formula, symmetry, case, functional, remark, result
NbTa₂N₃, P6̄, "neutral Ta(Nb) defect, 36 atoms/cell", PBE, -, density of states within about 0.4 eV of the Fermi level 0.119 states/eV per atom
1T-TiSe₂, -, "Al(Ti) defect, site fraction 1/9", GFN1-xTB (tight binding), doubtful: it relaxed to a cell whose proportions differ from the given one's by over 8%, density of states within about 0.4 eV of the Fermi level 0.929 states/eV per atom
Sc2CuS3Se, P-6m2, -, PBE+D3(BJ), -, density of states within about 0.4 eV of the Fermi level 0.290 states/eV per atom; spin polarisation near the Fermi level -29.89 %; largest spin moment on one atom 0.170 μB
SnSrP, P4/nmm, "neutral v(Sr) defect, 24 atoms/cell", PBEsol, "doubtful: the average over energy may be far from the value at the Fermi level itself, and can even change the other way", density of states within about 0.4 eV of the Fermi level 0.323 states/eV per atom
PtRuRe₂Si₂, Pmn2₁, -, vdW-DF2, -, density of states within about 0.4 eV of the Fermi level 0.552 states/eV per atom
WTaSe₂Te₂, P3m1, "N(Se) defect (next to 3 W), biaxial ε∥ = +2% on (0001), 25% N", optB88-vdW, -, density of states within about 0.4 eV of the Fermi level 0.447 states/eV per atom
CaSnPb2, P4/mmm, "Sr substituting for Ca, 12.5% Sr", r2SCAN, doubtful, density of states within about 0.4 eV of the Fermi level 0.381 states/eV per atom
ReSnS₄, P6̄m2, "Sb(S) defect (next to 3 Re), site fraction 1/16", r2SCAN+rVV10, -, density of states within about 0.4 eV of the Fermi level 0.308 states/eV per atom
TaWMo, I4mm, "Ti substituting for Ta, 1 in 9", PBEsol, -, density of states within about 0.4 eV of the Fermi level 0.480 states/eV per atom
IrCo, P4/mmm, -, r2SCAN, -, density of states within about 0.4 eV of the Fermi level 1.240 states/eV per atom; spin polarisation near the Fermi level -3.17 %; largest spin moment on one atom 1.531 μB
infinite-layer CuCaO₂, -, "neutral v(Cu) defect, 32 atoms/cell", PBEsol, -, density of states within about 0.4 eV of the Fermi level 0.213 states/eV per atom
Ti2TaNbRu4, R-3m, "W substituting for Nb, 1 in 4", PBEsol, -, density of states within about 0.4 eV of the Fermi level 1.107 states/eV per atom
TiZr₄CN₄, Immm, -, r2SCAN, -, density of states within about 0.4 eV of the Fermi level 0.328 states/eV per atom
Li2RhPtGa4, R-3m, "In substituting for Ga (14-fold site), under +2% of biaxial strain in the (0001) plane ({111} on the underlying cubic axes), 1 in 16", vdW-DF-C09, -, density of states within about 0.4 eV of the Fermi level 0.328 states/eV per atom
Ni₄PtCo₂Fe, P4̄m2, "neutral Co(Fe) defect, 32 atoms/cell", PBEsol, -, density of states within about 0.4 eV of the Fermi level 1.153 states/eV per atom; spin polarisation near the Fermi level -54.59 %; net spin moment of the cell 34.78 μB; largest spin moment on one atom 2.691 μB
CuSnO₂, -, "Ga(Cu) defect in a sheet, with 11.1% gallium", PBE, -, density of states within about 0.4 eV of the Fermi level 0.230 states/eV per atom